First-principles data

SrZnIO6 (P312, No. 149) by r²SCAN -> V/N 14 Å³ per atom
C8H18N2NiS2 (Pc, No. 7) by r²SCAN+rVV10 -> electric field gradient Vzz at Ni -16.5 ×10²¹ V/m², electric field gradient asymmetry η at the nickel nucleus 0.08, absolute value of the nuclear quadrupole coupling constant of nickel 64.6 MHz, max. NQR freq. (Ni) 32.3 MHz
MgNb2Co3Bi3 intermetallic (Cc, No. 9) by r²SCAN -> bandgap pressure coefficient αP 9.7 meV/GPa, calculated dE_g/d ln V -1.25 eV, calculated hydrostatic deformation potential of the lowest direct gap (dE/d ln V) -0.59 eV, bulk modulus 128 GPa
ThHg2 intermetallic (P63/mmc, No. 194) by r²SCAN (remark: metallic, and in good metals electrons carry most of the heat) -> electron thermal conductivity at room temperature via the Wiedemann–Franz relation (PBEsol including spin–orbit interaction) 9.9 W/(m K), ratio of bulk to shear moduli (K/G) 2.27, longitudinal speed of sound 3.21 km s⁻¹, vt 1.69 km s⁻¹, Debye-averaged speed of sound 1.89 km s⁻¹, Debye temperature 190 K, minimum phonon thermal conductivity 0.42 W/(m K)
platinum indium boride (Pt6In5B2) (P-62m, No. 189) by r²SCAN -> shortest Pt–B distance 2.19 Å, shortest Pt–In distance 2.72 Å
C10H9CdNO8 (P-1, No. 2) by r²SCAN+rVV10 -> average Bader charge of N -1.33 e, average Bader charge of H 0.25 e, average Bader charge of Cd 1.41 e, average Bader charge of C 0.76 e, average Bader charge of O -1.25 e
lanthanum copper germanide (La3Cu4Ge2) (C2/m, No. 12) by r²SCAN -> bare Drude plasma energy 2.65 eV, minimum unscreened plasma energy over polarizations 1.72 eV, lowest-energy plasmon 12.92 eV, −Re(ε)/Im(ε) at a wavelength of 633 nm 0.18, solar absorptance of an opaque sample 47 %, T_vis of a 10 nm film 35 %
Sr2PbNiO5 (Cmc21) by r²SCAN+U -> effective mass of electrons along the crystallographic b axis 0.38 m_e, electron m* (∥ a) 0.42 m_e, electron effective mass along the c axis 0.46 m_e